Simulation summary

Crystal	Space group	Case	Method	Remark	Result
ZnO	P3m1	neutral missing Zn atom (V_Zn) (site 1 of 6), simulation box of 36 atoms	GGA-PBEsol	doubtful: the moment doesn't fit the electron count, so bands are partly filled on this k-mesh	M_tot per cell 0.989 μ_B; maximum local spin moment 0.257 μ_B
Ni9Ti2Sb	P4/mmm	Pb replacing Sb (Pb_Sb), 1-in-4 replacement	SOGGA	-	substitutional energy 1.20 eV
Pt8YLa3	Cm	Hf replacing La (Hf_La) (next to 4 La and 12 Pt), 1-in-9 replacement	TM	doubtful: the average over energy may be far from the value at the Fermi level itself, and can even change the other way	density of states within about 0.4 eV of the Fermi energy 0.525 states/eV per atom
GaRbCs2F6	Fm-3m	-	PBEsol+D3	-	computed largest energy gap near the Fermi level 6.147 eV; computed ε(lowest unoccupied) − ε(highest occupied) 6.147 eV
Zr4N3	C2/m	neutral interstitial H (H_i), 42-atom supercell, Zr-rich conditions	DFT-LDA	doubtful: it includes the strain energy of another functional's geometry	energy of formation -0.90 eV
LiNa7O8	C2/m	-	GW (G0W0 from r2SCAN)	-	computed VBM–CBM gap 5.30 eV
Li6P2Te3Se5	P1	-	r²SCAN	-	bulk elastic modulus 25 GPa
ZrIrAs	Imm2	-	r²SCAN	-	lattice parameter a 4.143 Å; b 6.955 Å; unit cell dimension c 7.250 Å
A15 Nb3Te	-	I replacing Te (I_Te), 1-in-8 replacement	GGA-PBEsol	-	density of states within about 0.4 eV of the Fermi energy 0.546 states/eV per atom
Mo2Nb3Ta3	R-3m	-	r²SCAN	-	average volume per atom 17.3 A^3/atom
Mg4Ca5Sr	P4/mmm	-	r2SCAN+SOC	-	density of states within about 0.2 eV of the Fermi energy 0.934 states/eV per atom
Pb2CaTe3	P-3m1	neutral interstitial He (He_i), 24-site supercell, all Δμ = 0 relative to the elemental phases	r2SCAN+rVV10	doubtful: it includes the strain energy of another functional's geometry	energy of formation 0.71 eV
Sr2Pd2Zn3	C2/m	(010) surface, 10.3 Å film	HSEsol	-	density of states within about 0.2 eV of the Fermi energy 0.374 states/eV per atom
Tc2P3	-	(100) thin film, thickness of about 10 Å, with substitution of the outermost P by As	GGA-PBEsol	-	computed VBM–CBM gap 0.00 eV
Na2Te3Mo3O16	C2	neutral Na interstitial (Na_i), simulation box of 24 atoms	PBEsol+DMFT	-	largest persistent d-electron local moment in the paramagnet 0.794 μ_B; largest instantaneous d-electron local moment 1.643 μ_B
Co2CuTe4	I41/amd	P replacing Te (P_Te), 1-in-16 replacement	r²SCAN	-	lattice parameter a 7.514 Å; unit cell dimension c 10.61 Å; ⟨d⟩ from the doped site to its 4 NNs 2.300 Å; atomic volume change ΔΩ/Ω0 -2.300 %
In2WMoO8	P-1	-	GGA-PBEsol	doubtful	formation energy referenced to the P21/c phases of WInO4 and MoInO4 -12.53 meV/atom
ZnBeS2	-	(010) thin film, ~12 Å slab cut parallel to {10-10} of the hexagonal parent structure, with Te occupying the outermost S sites	DFT-LDA	-	computed direct band gap 1.212 eV
TlCaBr3	P21/m	ultrathin sheet, 1 layer thick	r2SCAN+rVV10	doubtful	hole effective mass (harmonic mean over directions) 8.121 m₀
V4KCs3N8	P-4m2	-	r²SCAN	-	formation enthalpy -0.98 eV per atom
ZnRhZrMg	F-43m	neutral Zr on the Zn site (Zr_Zn), simulation box of 32 atoms	GGA-PBEsol	-	density of states within about 0.4 eV of the Fermi energy 0.637 states/eV per atom
Au6Cu3Ga2	P-1	-	HSE	-	density of states within about 0.4 eV of the Fermi energy 0.234 states/eV per atom
Y2IrNi3As4	P-4m2	neutral Ir interstitial, 30-atom cell	HISS	doubtful: a label or description may not fit the structure that was computed	density of states within about 0.4 eV of the Fermi energy 0.276 states/eV per atom
In2Sr6NF	Fm-3m	Sn replacing In (Sn_In), 1-in-8 replacement	GGA-PBEsol	doubtful	density of states within about 0.4 eV of the Fermi energy 0.613 states/eV per atom
(11-20)-oriented ScLuY2O6 surface	P-6m2	5.4-Å-thick slab	GGA-PBEsol	-	conduction band minimum below the vacuum level 1.85 eV
(0 0 1)-oriented HgRbBr3 surface	C2/m	10.2-Å-thick slab	r²SCAN	-	conduction band minimum below the vacuum level 3.76 eV
(1 0 0)-oriented TaCs3O4 surface	I-42m	15.3-Å-thick slab	GGA-PBEsol	-	valence band maximum below the vacuum level 4.68 eV
Al6Ag2AsP3Te4	Fmm2	-	PET-OMat-S (machine-learned potential)	-	bulk elastic modulus 56 GPa
(1 0 0)-oriented NiSeO3 surface	Pnma	8.8-Å-thick slab	PBEsol+DMFT	not the ground state	largest persistent d-electron local moment in the paramagnet 1.894 μ_B; largest instantaneous d-electron local moment 1.924 μ_B
LaCrAs2	R-3m	-	GAM	-	density of states within about 0.2 eV of the Fermi energy 0.158 states/eV per atom; avg. Fermi velocity vF 4.439 10⁵ m/s; spin polarization ratio near the Fermi energy -2.82 %; maximum local spin moment 3.354 μ_B
Al3Ag2La2	C2/m	Si replacing Al (Si_Al) (5-fold site), 1-in-12 replacement	GGA-PBEsol	-	substitutional energy -0.29 eV
Sr2Ca	I4/mmm	(110) surface, 11.6 Å film	r²SCAN	-	E_vac − EF 2.57 eV